Calculated properties

We ran r2SCAN+rVV10 on SrCdAsF (P4/nmm, #129) and found that its bulk modulus B0 is 57 GPa.
We ran r2SCAN+rVV10 on Ag(100) on top of ScB12(100), coincidence cell 2 and found that its shortest interfacial contact distance is 2.26 Å.